Relaxed structures from a DFT study of these cases:
- C on O's site with added H near the interface of amorphous HfO2 on amorphous InGa3Zn2O8
- C on O's site near the interface of amorphous HfO2 on amorphous InGa3Zn2O8

They can include metastable forms and reference structures, such as a clean host or a free molecule. Learned potentials proposed many of the starting structures, and made any amorphous part.

A periodic cell (CGa30HHf40In10O159Zn20, charge +5), relaxed in r2SCAN:
261
Lattice="11 0 0 0 11 0 0 0 25.96" pbc="T T T"
O 6.364 8.614 0.021
O 8.117 1.505 0.057
Ga 0.894 4.96 0.155
O 0.73 1.353 0.327
Zn 4.038 2.253 0.358
Ga 1.834 9.459 0.548
O 4.535 0.311 0.629
O 4.551 5.952 0.803
O 10.327 5.972 0.979
O 0.37 8.445 1.007
O 3.556 8.679 1.015
In 9.743 2.457 1.081
Zn 6.565 0.971 1.252
O 1.872 5.738 1.588
O 7.227 5.873 1.613
Zn 7.072 8.125 1.738
In 9.699 9.891 1.842
Zn 5.674 4.732 1.973
O 7.593 10.333 1.985
O 2.008 10.576 2.034
O 3.113 2.309 2.082
Ga 3.981 10.288 2.114
Ga 1.27 1.361 2.176
O 6.196 2.795 2.216
O 8.982 7.848 2.244
O 0.636 3.229 2.341
Ga 0.584 6.918 2.26
O 10.254 0.857 2.397
Ga 8.884 5.784 2.424
Zn 2.503 4.128 2.574
O 9.086 3.852 2.724
In 3.631 7.006 2.678
O 5.519 7.933 2.973
O 5.389 0.252 3.126
Zn 4.684 2.264 3.25
O 1.785 7.916 3.216
O 4.225 5 3.417
Zn 7.665 2.777 3.616
O 10.563 5.997 3.608
Ga 10.821 4.109 3.749
Ga 7.135 10.576 3.837
O 10.591 9.609 3.886
O 3.488 9.77 3.934
Ga 1.562 9.671 3.961
O 1.293 0.838 4.142
O 8.014 6.219 4.258
O 8.125 1.033 4.409
Ga 6.519 7.517 4.411
In 9.519 7.856 4.504
O 1.955 4.214 4.583
O 7.679 8.937 4.572
In 10.174 0.758 4.654
Ga 4.463 10.975 4.818
O 6.61 3.624 4.99
O 4.014 1.755 5.124
O 10.484 3.008 5.186
Ga 3.513 5.135 5.207
O 3.296 6.904 5.221
In 1.964 2.311 5.407
Ga 7.277 5.153 5.634
O 6.057 10.645 5.557
O 5.939 6.45 5.77
O 1.628 9.408 5.84
Zn 5.318 2.87 6.198
Ga 2.723 8.084 6.419
O 9.823 7.775 6.552
O 10.505 0.192 6.656
O 4.083 4.269 6.75
Zn 10.975 9.31 6.891
Ga 6.848 0.251 7.035
Ga 10.626 3.489 7.009
O 4.418 8.841 7.041
O 8.139 5.024 7.244
O 1.28 2.676 7.273
Zn 5.564 7.251 7.413
O 6.395 1.954 7.488
O 10.725 5.225 7.556
Ga 9.244 6.495 7.747
H 3.877 10.656 7.789
O 9.417 2.427 7.879
O 8.206 10.522 8.007
O 1.953 7.751 8.064
C 4.47 9.762 8.069
Ga 9.743 0.618 8.283
O 7.424 7.395 8.338
O 5.779 10.163 8.299
Zn 1.007 6.127 8.608
In 7.811 3.42 8.686
Ga 4.179 4.407 8.664
Zn 1.947 1.852 8.786
O 4.529 6.374 8.794
O 0.115 9.618 8.869
O 3.804 2.579 9.025
Ga 7.389 9.121 9.012
Zn 5.468 1.599 9.237
O 3.944 9.226 9.255
Ga 1.963 9.286 9.286
O 6.008 4.318 9.398
O 10.196 6.927 9.539
O 2.407 5.186 9.681
O 2.099 0.103 9.789
O 7.2 1.859 10.065
In 6.374 6.288 10.111
O 9.776 0.849 10.165
Ga 3.335 6.758 10.236
Ga 10.32 8.703 10.231
O 8.642 9.373 10.432
O 6.259 8.596 10.511
O 1.332 2.432 10.577
O 8.701 4.165 10.6
O 2.064 8.024 10.721
O 4.974 0.529 10.783
Ga 4.866 9.744 10.917
Zn 0.552 0.436 10.985
Ga 8.125 0.592 11.075
Ga 9.613 5.863 11.082
In 3.312 1.624 11.181
Ga 1.806 4.114 11.223
O 8 6.732 11.29
O 0.088 4.752 11.448
O 4.693 6.388 11.444
Zn 7.073 3.297 11.507
O 3.569 3.671 11.637
O 0.094 9.432 11.827
In 9.992 2.902 11.937
Ga 7.681 8.545 11.877
O 7.281 10.479 12.334
Ga 1.186 7.901 12.443
O 8.145 1.87 12.512
Ga 4.503 4.931 12.529
O 4.324 9.15 12.521
O 10.533 6.916 12.595
O 10.896 1.171 12.719
O 2.663 0.702 12.894
O 6.133 4.136 12.855
O 2.195 6.29 12.878
O 1.393 3.547 13.211
Zn 10.35 10.364 13.416
O 7.516 8.071 13.616
O 9.739 4.072 13.687
Hf 0.368 5.312 13.687
Zn 5.748 8.799 13.743
Zn 3.156 10.041 13.722
Hf 7.295 0.763 14.114
Hf 1.458 1.776 14.079
O 1.841 8.516 14.149
O 4.33 5.225 14.371
O 5.622 1.983 14.732
Zn 8.412 6.795 14.729
O 8.886 10.658 14.675
Hf 3.123 6.873 14.761
Hf 5.851 4.008 14.951
O 0.528 10.887 15.018
O 4.811 7.923 15.163
O 5.994 10.457 15.159
O 8.34 2.119 15.324
O 7.505 5.039 15.293
O 1.674 5.509 15.335
O 10.143 5.893 15.377
O 2.877 2.273 15.49
O 0.131 2.366 15.575
O 3.18 10.475 15.596
Hf 9.283 3.948 15.742
Hf 9.873 0.851 16.036
Hf 4.484 0.922 16.13
Hf 1.377 9.48 16.269
O 7.756 7.581 16.436
O 2.502 7.638 16.641
Hf 6.101 8.848 16.596
O 10.849 8.045 16.698
O 5.544 4.129 16.947
Hf 0.679 6.195 17.004
Hf 1.806 3.054 17.105
O 10.974 4.161 17.071
O 10.294 10.395 17.415
O 5.941 1.301 17.529
O 8.478 4.412 17.6
O 5.385 7.292 17.716
O 9.499 1.888 17.805
Hf 6.915 5.782 17.762
Hf 9.129 8.503 17.79
O 7.544 9.817 17.797
O 3.514 1.975 17.872
O 4.903 9.877 17.916
O 2.184 4.864 18.007
O 2.149 10.068 17.967
O 1.045 1.778 18.449
Hf 3.583 8.179 18.459
Hf 5.324 2.988 18.682
O 8.25 6.926 18.819
Hf 10.027 3.727 18.884
O 10.761 5.846 18.892
O 1.625 7.62 19.07
Hf 6.442 0.083 19.154
Hf 10.143 0.495 19.16
Hf 2.704 0.566 19.303
O 6.109 4.904 19.378
O 3.769 6.513 19.65
O 10.122 8.576 19.565
O 6.927 2.215 19.735
Hf 1.767 5.703 19.921
O 4.665 1.025 19.974
O 8.405 10.908 20.023
O 3.292 9.514 20.13
O 0.807 10.921 20.199
O 4.232 3.538 20.335
O 0.727 3.949 20.285
O 8.864 4.604 20.259
O 9.887 2.139 20.393
Hf 9.498 6.567 20.472
Hf 0.977 8.892 20.56
O 6.178 9.871 20.858
O 2.405 1.704 21.107
Hf 4.746 5.422 21.087
Hf 7.61 3.352 21.258
O 0.406 6.896 21.317
O 8.115 7.786 21.333
Hf 0.575 2.337 21.483
Hf 8.161 9.738 21.68
O 2.654 5.705 21.768
Hf 4.447 9.148 21.849
Hf 4.292 2.094 21.851
O 5.317 7.269 21.919
O 10.345 9.562 21.942
O 6.631 4.994 21.969
O 2.295 8.572 22.199
O 4.231 0.091 22.54
O 6.252 2.246 22.493
O 9.11 5.791 22.507
O 4.219 4.019 22.823
O 8.717 2.87 22.908
Hf 7.214 6.779 22.884
O 0.508 3.541 23.087
Hf 1.641 6.902 23.084
O 0.517 1 23.23
O 7.053 8.893 23.302
O 8.71 10.836 23.407
Hf 10.682 10.257 23.738
Hf 9.744 4.424 23.797
O 4.388 8.981 24.007
O 0.318 8.34 24.095
O 3.255 1.803 24.329
Hf 7.12 2.39 24.381
O 5.784 6.14 24.448
O 0.275 5.914 24.53
O 3.116 6.544 24.458
Hf 3.991 10.893 24.536
Hf 4.151 4.699 24.629
O 6.162 0.461 24.663
Hf 1.294 2.273 24.657
O 8.403 6.962 24.719
Hf 7.477 9.972 24.889
O 2.038 10.308 24.939
O 8.096 4.114 24.981
O 5.456 3.268 25.362
O 10.707 3.572 25.543
O 2.39 3.958 25.457
Hf 10.137 7.492 25.468
Hf 4.662 7.596 25.472
O 9.447 9.582 25.583
Zn 7.246 5.652 25.705

A periodic cell (CGa30HHf40In10O159Zn20, charge +7), relaxed in r2SCAN:
261
Lattice="11 0 0 0 11 0 0 0 25.96" pbc="T T T"
O 8.141 1.59 0.097
Ga 0.902 4.949 0.143
O 6.329 8.591 0.068
O 0.732 1.345 0.373
Zn 4.061 2.248 0.371
O 4.568 0.319 0.645
O 4.618 5.736 0.591
Ga 1.86 9.455 0.593
O 10.294 5.968 0.973
O 0.376 8.459 1.018
In 9.775 2.48 1.118
O 3.568 8.632 1.112
Zn 6.607 0.988 1.245
O 1.873 5.764 1.526
O 7.232 5.873 1.614
Zn 7.094 8.055 1.735
In 9.697 9.918 1.867
Zn 5.638 4.769 2.01
O 3.137 2.372 2.091
Ga 4.009 10.296 2.121
O 7.62 10.429 2.08
O 2.051 10.6 2.066
Ga 1.323 1.409 2.197
Ga 0.604 6.911 2.231
O 6.188 2.794 2.269
O 0.658 3.257 2.338
O 8.989 7.867 2.257
Ga 8.893 5.774 2.434
O 10.204 0.9 2.477
Zn 2.566 4.232 2.553
O 9.087 3.839 2.769
O 5.599 7.988 3.037
In 3.623 7.304 3.131
O 5.354 0.225 3.181
Zn 4.678 2.18 3.272
O 1.661 7.95 3.31
O 4.221 5.206 3.416
O 10.582 5.99 3.591
Zn 7.64 2.831 3.653
Ga 10.852 4.115 3.758
O 10.584 9.665 3.916
Ga 7.099 10.519 3.882
Ga 1.541 9.745 3.998
O 3.503 9.67 3.957
O 1.333 0.854 4.141
O 8.051 6.204 4.29
Ga 6.624 7.528 4.456
In 9.602 7.846 4.506
O 2.026 4.211 4.57
O 7.774 8.94 4.624
In 10.206 0.787 4.675
O 8.058 0.986 4.761
Ga 4.462 10.885 4.899
O 6.583 3.632 5.021
O 4.013 1.685 5.16
O 10.534 3.011 5.194
Ga 3.545 5.146 5.237
O 3.259 6.926 5.302
In 1.988 2.324 5.433
O 6.063 10.562 5.615
Ga 7.26 5.162 5.666
O 5.912 6.457 5.749
O 1.648 9.476 5.879
Zn 5.266 2.856 6.224
Ga 2.703 8.139 6.494
Ga 7.277 0.572 6.55
O 9.876 7.785 6.553
O 10.547 0.247 6.668
O 4.08 4.271 6.777
Zn 10.965 9.354 6.897
Ga 10.646 3.494 7.031
O 4.404 8.876 7.069
O 1.309 2.705 7.297
O 8.091 5.085 7.29
O 6.48 1.998 7.413
Zn 5.56 7.29 7.393
O 10.698 5.233 7.561
O 9.389 2.439 7.836
Ga 9.233 6.541 7.753
H 3.771 10.646 7.841
O 8.181 10.654 7.886
O 1.918 7.759 8.104
C 4.431 9.796 8.111
Ga 9.759 0.64 8.303
O 7.401 7.506 8.286
O 5.688 10.279 8.343
Zn 0.995 6.11 8.607
In 7.791 3.436 8.675
Ga 4.214 4.372 8.711
Zn 2.012 1.832 8.771
O 4.536 6.367 8.765
Ga 7.294 9.272 8.878
O 0.084 9.674 8.868
O 3.91 2.497 8.998
Zn 5.54 1.321 9.065
O 3.901 9.196 9.288
Ga 1.922 9.296 9.326
O 6.021 4.342 9.49
O 10.169 6.962 9.527
O 2.417 5.181 9.667
O 2.108 0.101 9.804
O 7.171 1.83 10.019
In 6.371 6.37 10.071
O 9.787 0.929 10.175
Ga 3.328 6.783 10.188
Ga 10.233 8.752 10.189
O 8.567 9.498 10.327
O 6.24 8.627 10.483
O 1.402 2.433 10.556
O 8.668 4.182 10.597
O 2.034 8.016 10.736
O 5.021 0.515 10.801
Ga 4.826 9.728 10.912
Zn 0.573 0.5 10.979
Ga 8.117 0.575 11.04
Ga 9.603 5.875 11.067
In 3.389 1.66 11.154
Ga 1.808 4.119 11.211
O 8.015 6.799 11.24
Zn 6.965 3.286 11.416
O 0.071 4.735 11.432
O 4.683 6.44 11.423
O 3.59 3.708 11.608
Ga 7.657 8.595 11.819
O 0.017 9.417 11.807
In 9.916 2.908 11.909
O 7.312 10.473 12.345
Ga 1.135 7.899 12.429
O 8.076 1.883 12.472
Ga 4.523 4.974 12.494
O 4.302 9.165 12.541
O 10.501 6.888 12.604
O 10.867 1.197 12.712
O 6.141 4.148 12.842
O 2.659 0.715 12.853
O 2.163 6.298 12.884
O 1.412 3.556 13.192
Zn 10.314 10.374 13.383
O 7.492 8.045 13.568
O 9.73 4.051 13.689
Hf 0.359 5.294 13.668
Zn 5.727 8.736 13.712
Zn 3.103 10.058 13.702
Hf 1.445 1.782 14.039
Hf 7.282 0.766 14.092
O 1.808 8.522 14.141
O 4.327 5.242 14.345
O 5.61 1.98 14.724
Zn 8.406 6.796 14.693
Hf 3.091 6.866 14.742
O 8.868 10.652 14.669
Hf 5.833 4.006 14.92
O 0.515 10.879 14.991
O 5.978 10.454 15.146
O 4.795 7.917 15.167
O 8.339 2.114 15.305
O 7.484 5.052 15.325
O 1.665 5.489 15.323
O 10.127 5.882 15.372
O 2.866 2.238 15.477
O 0.14 2.355 15.57
O 3.158 10.456 15.583
Hf 9.269 3.934 15.729
Hf 9.869 0.84 16.014
Hf 4.48 0.904 16.122
Hf 1.335 9.471 16.254
O 7.721 7.563 16.421
O 2.464 7.631 16.632
Hf 6.089 8.877 16.567
O 10.822 8.022 16.693
O 5.53 4.136 16.926
Hf 0.653 6.17 16.964
Hf 1.792 3.013 17.079
O 10.958 4.142 17.064
O 10.31 10.379 17.394
O 5.952 1.311 17.512
O 8.464 4.39 17.608
Hf 6.941 5.783 17.678
O 5.353 7.328 17.731
O 9.5 1.871 17.796
Hf 9.121 8.491 17.791
O 7.533 9.806 17.78
O 4.867 9.932 17.847
O 3.513 1.956 17.862
O 2.18 4.83 17.985
O 2.145 10.024 17.968
O 1.044 1.742 18.441
Hf 3.565 8.238 18.416
Hf 5.322 2.989 18.656
O 8.274 6.894 18.787
Hf 10.019 3.699 18.878
O 10.793 5.821 18.893
Hf 6.465 0.101 19.139
Hf 10.176 0.484 19.138
O 1.669 7.59 19.121
Hf 2.723 0.545 19.304
O 6.056 4.948 19.324
O 10.154 8.549 19.549
O 3.791 6.5 19.604
O 6.939 2.22 19.724
Hf 1.759 5.622 19.871
O 4.682 1.016 19.968
O 8.428 10.891 19.993
O 3.325 9.503 20.133
O 0.824 10.906 20.207
O 4.232 3.52 20.309
O 0.731 3.907 20.294
O 8.868 4.585 20.257
O 9.882 2.118 20.396
Hf 9.517 6.537 20.476
Hf 0.988 8.88 20.585
O 6.194 9.862 20.809
O 2.421 1.68 21.107
Hf 4.812 5.382 21.08
Hf 7.674 3.279 21.276
O 0.427 6.849 21.33
O 8.139 7.764 21.305
Hf 0.582 2.283 21.5
Hf 8.165 9.713 21.643
O 2.749 5.746 21.698
Hf 4.311 2.077 21.846
O 6.676 4.949 21.927
O 5.346 7.245 21.854
Hf 4.501 9.13 21.862
O 10.365 9.528 21.935
O 2.312 8.555 22.204
O 4.288 0.073 22.546
O 6.271 2.234 22.495
O 9.125 5.778 22.518
O 4.243 4.046 22.781
O 8.771 2.807 22.927
Hf 7.219 6.755 22.869
O 0.554 3.508 23.086
Hf 1.628 6.913 23.105
O 0.516 0.966 23.246
O 6.976 8.879 23.216
O 8.703 10.765 23.389
Hf 10.663 10.234 23.737
Hf 9.772 4.396 23.79
O 4.399 8.946 24.035
O 0.342 8.335 24.114
O 3.267 1.776 24.31
Hf 7.153 2.373 24.401
O 5.8 6.18 24.369
O 3.101 6.523 24.447
O 0.26 5.908 24.527
Hf 4.035 10.878 24.548
O 6.224 0.408 24.693
Hf 1.312 2.237 24.676
Hf 4.172 4.687 24.678
O 8.374 7.074 24.715
Hf 7.458 9.853 24.846
O 8.077 4.167 24.912
O 2.098 10.304 24.992
O 5.469 3.203 25.318
O 2.395 3.929 25.439
O 10.715 3.559 25.539
Hf 4.623 7.55 25.521
Hf 10.132 7.493 25.486
O 9.435 9.586 25.601
Zn 7.221 5.68 25.686

A periodic cell (CGa30HHf40In10O159Zn20, charge +7), relaxed in HSE06:
261
Lattice="11 0 0 0 11 0 0 0 25.96" pbc="T T T"
O 8.23 1.26 0.039
Ga 0.966 5.005 0.085
O 0.808 1.399 0.346
O 5.884 9.188 0.39
Ga 1.782 9.45 0.374
O 4.049 0.427 0.488
Zn 4.6 2.269 0.697
O 0.551 8.099 0.703
O 10.186 5.85 0.798
O 4.53 6.051 0.772
O 3.414 8.637 0.832
In 9.909 2.362 1.074
O 1.807 5.66 1.605
Zn 7.119 8.028 1.553
Ga 4.732 10.134 1.617
Zn 7.633 0.624 1.718
O 7.3 5.955 1.694
In 10.046 9.768 1.925
O 1.192 10.386 1.882
Zn 5.57 4.958 2.011
Ga 1.571 1.346 2.074
O 3.201 2.342 2.162
O 5.899 3.064 2.217
Ga 0.523 6.903 2.231
O 0.645 3.038 2.383
Ga 9.042 5.688 2.354
In 3.575 7.103 2.411
O 7.932 9.685 2.356
O 9.546 0.831 2.527
O 9.679 7.655 2.514
O 9.126 3.771 2.637
Zn 2.516 4.133 2.634
O 5.98 0.29 2.717
O 5.566 7.944 3.001
O 3.642 10.161 3.134
Zn 4.777 1.839 3.239
Zn 7.473 3.194 3.311
O 1.817 7.832 3.275
O 4.137 5.366 3.528
O 10.686 5.72 3.635
Ga 1.68 9.708 3.64
Ga 10.833 3.892 3.778
O 1.316 0.774 3.958
Ga 7.105 10.259 3.96
O 10.756 9.531 4.119
O 8.081 6.013 4.291
Ga 6.545 7.13 4.252
O 2.065 4.065 4.592
In 9.792 7.597 4.58
In 10.212 0.588 4.717
O 7.723 8.566 4.88
Ga 4.146 10.579 4.853
O 8.122 0.45 4.992
O 4.072 1.468 5.04
O 6.808 3.425 5.043
O 10.561 2.774 5.205
In 2.066 2.147 5.284
Ga 3.487 5.116 5.285
O 2.587 9.667 5.346
O 5.866 10.35 5.441
Ga 7.342 4.997 5.727
O 5.867 6.216 5.684
H 7.702 8.645 5.843
Zn 5.361 2.626 6.052
O 2.689 6.458 6.241
Ga 2.728 8.246 6.438
Ga 7.17 0.308 6.582
O 9.884 7.584 6.604
O 10.627 0.024 6.71
O 4.205 4.046 6.665
Ga 10.795 3.216 7.035
Zn 10.87 9.178 7.101
O 1.459 2.397 7.207
O 4.438 8.71 7.159
O 8.203 4.916 7.328
Zn 5.616 7.111 7.327
O 6.447 1.78 7.392
O 10.928 5.003 7.438
C 4.535 9.876 7.747
O 3.587 10.69 7.668
Zn 1.479 6.057 7.846
Ga 9.487 6.203 7.78
O 1.558 8.283 7.824
O 9.523 2.247 7.919
O 8.144 10.435 7.919
O 7.261 7.409 8.284
O 5.638 10.162 8.308
Ga 9.779 0.4 8.393
Zn 2.412 1.358 8.423
Ga 4.444 4.226 8.525
O 4.567 6.153 8.638
In 7.883 3.2 8.717
Ga 7.345 9.094 9.001
O 10.874 9.834 9.028
Zn 5.476 1.214 9.082
O 3.869 2.512 9.11
O 6.131 4.235 9.369
Ga 1.803 9.41 9.41
O 9.935 6.777 9.492
O 2.213 5.613 9.607
O 3.522 8.732 9.799
O 1.907 0.291 9.985
In 6.399 6.253 10.021
Ga 3.465 6.904 10.002
O 7.059 1.749 10.068
Ga 10.307 8.521 10.247
O 9.63 0.892 10.273
O 8.608 9.233 10.405
O 6.201 8.6 10.503
O 8.599 4.051 10.639
O 1.148 8.089 10.601
O 4.79 0.367 10.719
Ga 9.502 5.75 11.048
Ga 4.712 9.586 10.978
Zn 0.282 0.223 11.135
Ga 8.005 0.577 11.152
In 3.348 1.711 11.177
Ga 1.759 4.89 11.265
O 4.652 6.318 11.305
O 7.886 6.623 11.341
Zn 6.9 3.265 11.432
O 10.986 4.549 11.371
O 3.22 3.778 11.51
Ga 7.638 8.488 11.851
In 9.792 2.89 12.082
O 10.75 9.489 12.073
Ga 4.373 4.912 12.436
O 7.254 10.451 12.404
Ga 0.892 7.946 12.455
O 7.964 1.886 12.569
O 2.006 6.235 12.637
O 10.375 6.79 12.565
O 4.256 9.083 12.642
O 10.835 1.247 12.758
O 5.87 3.949 12.819
O 2.618 0.843 12.861
O 1.269 3.589 13.386
O 7.472 8.067 13.595
Zn 3.06 10.133 13.646
Zn 10.119 10.415 13.582
Hf 0.233 5.284 13.741
O 9.582 4.11 13.763
Zn 5.745 8.838 13.793
O 1.768 8.493 14.044
Hf 1.377 1.815 14.137
Hf 7.184 0.819 14.195
O 4.22 5.302 14.263
Zn 8.31 6.806 14.734
Hf 3.083 6.99 14.711
O 5.524 2.02 14.844
O 8.72 10.713 14.856
Hf 5.694 4.052 14.956
O 0.395 10.939 15.084
O 4.777 7.927 15.209
O 5.877 10.493 15.178
O 7.361 5.071 15.347
O 1.594 5.678 15.262
O 8.249 2.181 15.389
O 10.043 5.916 15.43
O 3.062 10.516 15.524
O 2.79 2.281 15.566
O 0.049 2.413 15.643
Hf 9.163 3.997 15.83
Hf 9.772 0.936 16.13
Hf 4.395 0.911 16.216
Hf 1.338 9.544 16.258
O 7.68 7.672 16.419
O 2.455 7.714 16.603
Hf 6.016 8.927 16.622
O 10.784 8.132 16.672
O 5.425 4.206 16.955
Hf 0.613 6.263 16.957
Hf 1.714 3.085 17.149
O 10.893 4.213 17.112
O 10.133 10.484 17.507
O 5.897 1.352 17.575
O 8.393 4.512 17.698
Hf 6.791 5.849 17.732
Hf 9.043 8.624 17.724
O 5.32 7.393 17.77
O 7.429 9.884 17.844
O 4.747 9.995 17.823
O 3.454 2.031 17.919
O 9.429 1.993 17.888
O 2.111 4.952 17.958
O 2.058 10.144 17.951
Hf 3.493 8.254 18.439
O 0.971 1.809 18.488
Hf 5.277 3.025 18.697
O 10.707 5.918 18.84
O 8.136 7.052 18.787
Hf 9.959 3.824 18.949
O 1.555 7.694 19.065
Hf 6.413 0.161 19.227
Hf 10.084 0.585 19.237
Hf 2.66 0.624 19.326
O 6.043 4.973 19.367
O 10.048 8.646 19.525
O 3.701 6.584 19.652
O 6.903 2.289 19.767
Hf 1.713 5.77 19.881
O 4.646 1.07 19.983
O 3.237 9.586 20.092
O 8.358 10.968 20.121
O 0.692 4.005 20.229
O 0.768 10.975 20.212
Hf 9.468 6.742 20.263
O 4.206 3.575 20.356
O 9.808 2.247 20.47
O 8.941 4.761 20.516
Hf 0.909 8.961 20.576
O 6.183 9.811 20.856
Hf 4.699 5.452 21.042
O 2.373 1.776 21.083
Hf 7.6 3.373 21.311
O 0.312 6.917 21.305
Hf 0.555 2.434 21.498
O 8.255 7.719 21.545
O 2.59 5.705 21.721
Hf 4.384 9.208 21.781
Hf 8.172 9.742 21.76
Hf 4.239 2.154 21.905
O 6.668 5.077 21.949
O 10.305 9.662 21.911
O 5.227 7.293 21.958
O 2.247 8.586 22.143
O 4.287 0.112 22.424
O 6.25 2.307 22.534
O 4.274 4.16 22.808
Hf 7.015 6.842 22.882
O 8.664 2.997 23.011
Hf 1.601 6.899 23.032
O 0.497 3.597 23.111
O 0.443 1.093 23.21
O 7.046 8.875 23.44
O 8.687 10.807 23.474
Hf 10.755 10.288 23.768
O 3.237 1.864 23.909
O 8.789 6.182 23.924
O 0.195 8.299 23.925
O 4.304 9.07 23.933
Hf 9.732 4.372 24.05
Hf 3.981 0.014 24.43
Hf 7.117 2.288 24.442
O 3.167 6.58 24.395
O 0.359 5.891 24.492
Hf 1.371 2.284 24.606
Hf 4.171 4.712 24.639
O 5.884 6.224 24.568
O 6.136 0.426 24.681
O 1.902 10.377 24.776
Hf 7.601 9.943 25.023
O 5.489 3.268 25.289
O 8.171 3.9 25.324
Hf 10.043 7.468 25.344
Hf 4.612 7.698 25.335
O 2.442 3.966 25.4
O 10.81 3.533 25.561
O 9.733 9.771 25.624
Zn 7.446 5.67 25.701
O 8.08 7.894 25.77
